{"compound": "Al₆As₅P", "space_group": "Cm", "method": "PBEsol", "harmonic average of the effective mass of holes over crystal directions [mₑ]": 0.241}